Calculated properties

transition-state theory on rev-vdW-DF2 on r2SCAN+rVV10 geometries gives one Ar atom in amorphous LaAlO3 (remark: not checked against measurements; a learned potential made the glass; uncertain by an order of magnitude or more; a real film may be far more permeable; in some cells one of the path's saddles is unconfirmed, so the barrier may be too low) a log10 P (P in mol m⁻¹ s⁻¹ Pa⁻¹, dilute gas, 25 °C, median of 5 cells) of -69.1, a log10 P (P in mol m⁻¹ s⁻¹ Pa⁻¹, dilute gas, 200 °C, median of 5 cells) of -48.9 and a log10 P (P in mol m⁻¹ s⁻¹ Pa⁻¹, dilute gas, 400 °C, median of 5 cells) of -38.7.

transition-state theory on PBE0-D3(BJ) on r2SCAN+rVV10 geometries predicts that one CO2 molecule in amorphous As2Se3 (remark: not checked against measurements; a learned potential made the glass; uncertain by an order of magnitude or more; a real film may be far more permeable; in some cells a lower path may be missing, or the top is approximate, as no saddle converged) has a log10 P (P in mol m⁻¹ s⁻¹ Pa⁻¹, dilute gas, 25 °C, median of 5 cells) of -30.0, a log10 P (P in mol m⁻¹ s⁻¹ Pa⁻¹, dilute gas, 200 °C, median of 5 cells) of -24.6 and a log10 P (P in mol m⁻¹ s⁻¹ Pa⁻¹, dilute gas, 400 °C, median of 5 cells) of -21.8.